Computed values

Q: What does r2SCAN give for the bound O–vacancy pair, with the vacancy on the Si site, in NbSi2 (niobium disilicide) (P6_222) (O next to 1 Si, including the vacancy's formation, O taken from O2 gas, removed Si referred to the pure element) (remark: not checked against measurements)?
A: The solution energy E_sol excluding zero-point energy is 0.38 eV and the E_sol (with ZPE) is 0.40 eV.

Q: What does r2SCAN give for a substitutional niobium impurity at the silicon site in TiSi (titanium monosilicide) (Pnma) (remark: not checked against measurements)?
A: The defect formation energy of dissolved Nb, chemical potentials fixed by bulk Nb and bulk Si is 3.36 eV.